Simulation summary

crystal; case; functional; remark; ideal coercive field from the steepest point of the switching energy profile, forward [MV/cm]; intrinsic coercive field from the maximum slope of the switching path, backward [MV/cm]
wurtzite AlN with B on 8.33% of the cation sites; stress-free, one quasi-random Al44B4N48 cell, uniform polarization reversal through the layered hexagonal structure; LDA; "the same calculation in r2SCAN+rVV10 missed its lab check; real films switch at far lower fields"; 30.7; 30.6
cerium-doped ZrO2 in the polar Pca2_1 phase, Ce on 6.25% of cation sites; stress-free, one quasi-random Zr30Ce2O64 cell, uniform polarization reversal with the polar and spacer layers swapping roles; r2SCAN+rVV10; "this method missed its lab check; real films switch at far lower fields"; 8.6; 8.5
Sc-substituted polar orthorhombic HfO2 with Sc on 6.25% of cation sites and 1.56% of the O sites vacant to compensate it; (001) film at -3% biaxial strain, one quasi-random Hf30Sc2O63 cell, uniform polarization reversal through the tetragonal structure; PBEsol; "the same calculation in r2SCAN+rVV10 missed its lab check; real films switch at far lower fields"; 15.0; 14.6
Gd-substituted polar orthorhombic Hf0.5Zr0.5O2 with Gd on 6.25% of cation sites and 1.56% of the O sites vacant to compensate it; (001) film at -1% biaxial strain, one quasi-random Hf15Zr15Gd2O63 cell, uniform polarization reversal through the tetragonal structure; LDA; "the same calculation in r2SCAN+rVV10 missed its lab check; real films switch at far lower fields"; 9.4; 5.8
wurtzite GaN with Sc on 50% of the cation sites, with the dopants confined to every second basal plane; stress-free, Ga24Sc24N48 cell, uniform polarization reversal through the layered hexagonal structure; r2SCAN; "the same calculation in r2SCAN+rVV10 missed its lab check; real films switch at far lower fields"; 15.9; 16.2
wurtzite GaN with 45.8% Sc on the cation sublattice; stress-free, one quasi-random Ga26Sc22N48 cell, uniform polarization reversal through the layered hexagonal structure; r2SCAN+rVV10; "this method missed its lab check; real films switch at far lower fields"; 10.9; 11.2
polar orthorhombic (Pca21) ZrO2 with La on 6.25% of the cation sites, Ge on 3.12% of the cation sites and compensating vacancies on 1.56% of the O sites; stress-free, one quasi-random Zr29La2GeO63 cell, uniform polarization reversal with oxygen crossing the cation planes, through Pbcm; PBEsol; "the same calculation in r2SCAN+rVV10 missed its lab check; real films switch at far lower fields"; 16.9; 15.4
Pca21-phase Hf0.5Zr0.5O2 with germanium on 3.12% of its cation sites and charge-uncompensated vacancies on 1.56% of its O sites; stress-free, one quasi-random Zr16Hf15GeO63 cell, uniform polarization reversal with the polar and spacer layers swapping roles; PBEsol; "the same calculation in r2SCAN+rVV10 missed its lab check; another path to the same state is lower; real films switch at far lower fields"; 15.4; 14.5
polar orthorhombic (Pca21) HfO2 with Sc on 3.12% of the cation sites and F on 1.56% of the anion sites; stress-free, one quasi-random Hf31ScO63F cell, uniform polarization reversal through the tetragonal structure; LDA; "the same calculation in r2SCAN+rVV10 missed its lab check; real films switch at far lower fields"; 19.4; 18.6
wurtzite AlN with 8.33% La on the cation sublattice; (0001) film at 0% biaxial strain, one quasi-random Al44La4N48 cell, uniform polarization reversal through the layered hexagonal structure; r2SCAN; "the same calculation in r2SCAN+rVV10 missed its lab check; real films switch at far lower fields"; 37.7; 37.1
AlN (wurtzite), Zn content 4.17% and Si content 4.17% of cation sites; stress-free, one quasi-random Al44Zn2Si2N48 cell, uniform polarization reversal through the layered hexagonal structure; PBEsol; "the same calculation in r2SCAN+rVV10 missed its lab check; real films switch at far lower fields"; 29.5; 29.8
Sc-substituted polar orthorhombic Hf0.5Zr0.5O2 with Sc on 6.25% of cation sites and 1.56% of the O sites vacant to compensate it; (111) film at 0% biaxial strain, one quasi-random Hf15Zr15Sc2O63 cell, uniform polarization reversal through the tetragonal structure; PBEsol; "the same calculation in r2SCAN+rVV10 missed its lab check; real films switch at far lower fields"; 11.4; 10.8
Cd-substituted polar orthorhombic Hf0.5Zr0.5O2 with Cd on 6.25% of cation sites and 3.12% of the O sites vacant to compensate it; stress-free, one quasi-random Hf15Zr15Cd2O62 cell, uniform polarization reversal through the tetragonal structure; LDA; "the same calculation in r2SCAN+rVV10 missed its lab check; real films switch at far lower fields"; 9.2; 5.1
wurtzite AlN with 16.7% B on the cation sublattice; (0001) film at +2% biaxial strain, one quasi-random Al40B8N48 cell, uniform polarization reversal through the layered hexagonal structure; r2SCAN+rVV10; "this method missed its lab check; real films switch at far lower fields"; 31.9; 31.7
wurtzite AlN with 8.33% B on the cation sublattice; (0001) film at 0% biaxial strain, one quasi-random Al44B4N48 cell, uniform polarization reversal through the layered hexagonal structure; r2SCAN+rVV10; "this method missed its lab check; real films switch at far lower fields"; 36.3; 36.6
polar o-HfO2 co-doped on the cation sublattice with La (6.25%) and Ta (6.25%); stress-free, one quasi-random Hf28La2Ta2O64 cell, uniform polarization reversal with the polar and spacer layers swapping roles; r2SCAN; "the same calculation in r2SCAN+rVV10 missed its lab check; another path to the same state is lower; real films switch at far lower fields"; 13.4; 14.3
wurtzite Al0.83Sc0.17N with Y on 8.33% of the cation sites; stress-free, one quasi-random Al36Sc8Y4N48 cell, uniform polarization reversal through the layered hexagonal structure; r2SCAN; "the same calculation in r2SCAN+rVV10 missed its lab check; real films switch at far lower fields"; 21.1; 20.9
Pca21-phase ZrO2 with silicon on 3.12% of its cation sites and charge-uncompensated vacancies on 1.56% of its O sites; stress-free, one quasi-random Zr31SiO63 cell, uniform polarization reversal through the tetragonal structure; r2SCAN+rVV10; "this method missed its lab check; real films switch at far lower fields"; 7.3; 6.6
wurtzite Al0.67Sc0.33N with 8.33% Y on the cation sublattice; (0001) film at 0% biaxial strain, one quasi-random Al28Sc16Y4N48 cell, uniform polarization reversal through the layered hexagonal structure; LDA; "the same calculation in r2SCAN+rVV10 missed its lab check; real films switch at far lower fields"; 18.2; 18.2
Ga-substituted polar orthorhombic Hf0.5Zr0.5O2 with Ga on 6.25% of cation sites and 1.56% of the O sites vacant to compensate it; stress-free, one quasi-random Hf15Zr15Ga2O63 cell, uniform polarization reversal through the tetragonal structure; PBEsol; "the same calculation in r2SCAN+rVV10 missed its lab check; the tetragonal structure is distorted; real films switch at far lower fields"; 8.4; 5.1
Mn-substituted polar orthorhombic ZrO2 with Mn on 9.38% of cation sites and 4.69% of the O sites vacant to compensate it; stress-free, one quasi-random Zr29Mn3O61 cell, uniform polarization reversal through the tetragonal structure; PBEsol; "the same calculation in r2SCAN+rVV10 missed its lab check; a more distorted form of the stress-free polar phase is lower; probably an upper bound; an electronic state is unsure; the tetragonal structure is no minimum here, so the path may pass by others; real films switch at far lower fields"; 4.9; 3.4
polar orthorhombic (Pca21) Hf0.5Zr0.5O2 with Ga on 3.12% of the cation sites and F on 1.56% of the anion sites; stress-free, one quasi-random Zr16Hf15GaO63F cell, uniform polarization reversal with oxygen crossing the cation planes, through Pbcm; LDA; "the same calculation in r2SCAN+rVV10 missed its lab check; real films switch at far lower fields"; 14.5; 14.6
polar orthorhombic (Pca21) Hf0.5Zr0.5O2 with Al on 6.25% of the cation sites and compensating vacancies on 1.56% of the O sites; stress-free, one quasi-random Hf15Zr15Al2O63 cell, uniform polarization reversal with the polar and spacer layers swapping roles; LDA; "the same calculation in r2SCAN+rVV10 missed its lab check; real films switch at far lower fields"; 8.0; 6.0
polar orthorhombic (Pca21) HfO2 with La on 3.12% of the cation sites and Nb on 3.12% of the cation sites; stress-free, one quasi-random Hf30LaNbO64 cell, uniform polarization reversal with oxygen crossing the cation planes, through Pbcm; r2SCAN+rVV10; "this method missed its lab check; real films switch at far lower fields"; 17.8; 18.2
polar orthorhombic (Pca21) ZrO2 with Ga on 6.25% of the cation sites and Ta on 6.25% of the cation sites; stress-free, one quasi-random Zr28Ga2Ta2O64 cell, uniform polarization reversal through the tetragonal structure; r2SCAN+rVV10; "this method missed its lab check; real films switch at far lower fields"; 6.0; 7.2
polar orthorhombic (Pca21) Hf0.5Zr0.5O2 with Ge on 6.25% of the cation sites and uncompensated vacancies on 3.12% of the O sites; stress-free, one quasi-random Hf15Zr15Ge2O62 cell, uniform polarization reversal with oxygen crossing the cation planes, through Pbcm; PBEsol; "the same calculation in r2SCAN+rVV10 missed its lab check; real films switch at far lower fields"; 16.2; 16.1
Ca-substituted polar orthorhombic HfO2 with Ca on 3.12% of cation sites and 1.56% of the O sites vacant to compensate it; (001) film at -2% biaxial strain, one quasi-random Hf31CaO63 cell, uniform polarization reversal through the tetragonal structure; LDA; "the same calculation in r2SCAN+rVV10 missed its lab check; real films switch at far lower fields"; 13.7; 11.7
polar orthorhombic (Pca21) Hf0.5Zr0.5O2 with V on 6.25% of the cation sites and N on 3.12% of the anion sites; stress-free, one quasi-random Hf15Zr15V2O62N2 cell, uniform polarization reversal through the tetragonal structure; LDA; "the same calculation in r2SCAN+rVV10 missed its lab check; real films switch at far lower fields"; 11.6; 16.7
wurtzite Al0.67Sc0.33N with 2.08% In on the cation sublattice; stress-free, one quasi-random Al31Sc16InN48 cell, uniform polarization reversal through the layered hexagonal structure; LDA; "the same calculation in r2SCAN+rVV10 missed its lab check; real films switch at far lower fields"; 8.6; 8.5
wurtzite Al0.75Sc0.25N with 33.3% Ga on the cation sublattice; stress-free, one quasi-random Al20Ga16Sc12N48 cell, uniform polarization reversal through the layered hexagonal structure; PBEsol; "the same calculation in r2SCAN+rVV10 missed its lab check; real films switch at far lower fields"; 19.8; 19.7
AlN (wurtzite), Mg content 16.7% and Ta content 8.33% of cation sites; (0001) film at +3% biaxial strain, one quasi-random Al36Mg8Ta4N48 cell, uniform polarization reversal through the layered hexagonal structure; r2SCAN+rVV10; "this method missed its lab check; real films switch at far lower fields"; 14.9; 13.4
orthorhombic (oIII, Pca2_1) Hf0.75Zr0.25O2 with 3.12% of its oxygen sites left vacant without charge compensation; stress-free, one quasi-random Hf24Zr8O62 cell, uniform polarization reversal with oxygen crossing the cation planes, through Pbcm; PBEsol; "the same calculation in r2SCAN+rVV10 missed its lab check; real films switch at far lower fields"; 15.6; 15.5